DFT (r2SCAN) predicts that the (031) face of orthorhombic Mo2Ir3B5 (Imm2, orthorhombic) (terminated by half a plane of B, with Mo beneath and, on the other side, terminated by half a plane of B, with Ir beneath) has a surface energy averaged over both terminations of 3.21 J/m^2 and an average tensile surface stress (τ11 + τ22)/2 of 2.5 N/m. DFT (r2SCAN) gives the (10-11) face of rhombohedral InMo6S8 (R-3, rhombohedral) (S-terminated, with MoS beneath and, on the other side, In-terminated, with S beneath) a surface energy averaged over both terminations of 0.41 J/m^2 and an average tensile surface stress (τ11 + τ22)/2 of -0.5 N/m. DFT (r2SCAN) gives the (10-11) face of hexagonal SrV6O11 (P63/mmc, hexagonal) (terminated by half a plane of O, with V beneath and, on the other side, terminated by half a plane of O, with V and VO4 beneath) a surface energy averaged over both terminations of 1.36 J/m^2 and an average tensile surface stress (τ11 + τ22)/2 of 0.4 N/m. DFT (r2SCAN) gives the (100) face of orthorhombic HoCo2In (Pmma, orthorhombic) (Co-terminated, with HoCoIn beneath and, on the other side, HoCoIn-terminated, with Co beneath) a surface energy averaged over both terminations of 1.52 J/m^2 and an average tensile surface stress (τ11 + τ22)/2 of 2.2 N/m. r²SCAN+rVV10 gives the (10-11) face of hexagonal Th5Bi3 (P63/mcm, hexagonal) (Bi-terminated, with Th beneath and, on the other side, terminated by 2 Th, with Bi beneath) a surface energy averaged over both terminations of 1.13 J/m^2 and an average tensile surface stress (τ11 + τ22)/2 of 1.1 N/m. DFT (r2SCAN) gives the (001) face of monoclinic Nb3MoO8 (Cm, monoclinic) (O-terminated, with O and NbMoO beneath and, on the other side, O-terminated, with O and O beneath) a surface energy averaged over both terminations of 0.82 J/m^2 and an average tensile surface stress (τ11 + τ22)/2 of 2.6 N/m. DFT (r2SCAN) predicts that the (001) face of H-type La2Si2O7 (O-terminated, with LaO3 beneath and, on the other side, O-terminated, with O and LaO2 beneath) has a surface energy averaged over both terminations of 0.78 J/m^2, an E − E_VBM of occupied surface states of 0.46 eV, an empty surface state depth below EC of 0.36 eV and an average tensile surface stress (τ11 + τ22)/2 of 0.9 N/m. DFT (r2SCAN) predicts that the (101) surface of Zr2Ni2GaBi (I-42d) (ending in Ni over ZrBi, Ni and ZrGa and, on the other side, ending in ZrBi over Ni and ZrGa) has a surface energy averaged over both terminations of 1.71 J/m^2, an E − E_VBM of occupied surface states of 0.31 eV and an average tensile surface stress (τ11 + τ22)/2 of 1.7 N/m. DFT (r2SCAN) predicts that the (111) surface of Heusler Au2ZrIn (Fm-3m) (ending in In over Au and, on the other side, ending in Au over Zr) has a surface energy averaged over both terminations of 1.04 J/m^2 and an average tensile surface stress (τ11 + τ22)/2 of 2.3 N/m. DFT (r2SCAN) gives the (001) surface of Ca2Al(SO4)2ClF2·4H2O (I4/m) (ending in 4 O over Ca and, on the other side, ending in F over 4 H) a surface energy averaged over both terminations of 0.36 J/m^2, an E − E_VBM of occupied surface states of 0.16 eV and an average tensile surface stress (τ11 + τ22)/2 of 0.3 N/m. DFT (r2SCAN) predicts that the (10-10) face of hexagonal SrAu6In4 (P-6, hexagonal) (Au-terminated, with Au and In beneath and, on the other side, Au-terminated, with In, In, Au, Au and Sr beneath) has a surface energy averaged over both terminations of 0.65 J/m^2 and an average tensile surface stress (τ11 + τ22)/2 of 0.2 N/m. DFT (r2SCAN) predicts that the (102) face of tetragonal Cu2AlBS4 (I-4, tetragonal) (S-terminated, with Cu2AlBS2 beneath) has a surface energy averaged over both terminations of 0.59 J/m^2, an E − E_VBM of occupied surface states of 0.38 eV, an empty surface state depth below EC of 0.69 eV and an average tensile surface stress (τ11 + τ22)/2 of 0.2 N/m. DFT (r2SCAN) predicts that the (10-11) face of rhombohedral Co4GaGe3 (R3, rhombohedral) (Co-terminated, with Ge beneath) has a surface energy averaged over both terminations of 1.41 J/m^2 and an average tensile surface stress (τ11 + τ22)/2 of 3.3 N/m. DFT (r2SCAN) gives the (01-15) face of rhombohedral ZrNb3(PO4)6 (R3, rhombohedral) (PO-terminated, with 2 O beneath and, on the other side, O-terminated, with O and NbO beneath) a surface energy averaged over both terminations of 0.99 J/m^2 and an average tensile surface stress (τ11 + τ22)/2 of 1.4 N/m. DFT (r2SCAN) predicts that the (001) face of orthorhombic Zr3AsN (Cmcm, orthorhombic) (Zr-terminated, with N beneath and, on the other side, ZrAs-terminated, with Zr beneath) has a surface energy averaged over both terminations of 1.99 J/m^2 and an average tensile surface stress (τ11 + τ22)/2 of 2.3 N/m. DFT (r2SCAN) gives the (001) face of tetragonal Sr2Zn4InGe3 (P-4m2, tetragonal) (terminated by half a plane of Zn, with Sr beneath and, on the other side, terminated by half a plane of Zn, with InGe beneath) a surface energy averaged over both terminations of 0.95 J/m^2 and an average tensile surface stress (τ11 + τ22)/2 of 1.1 N/m.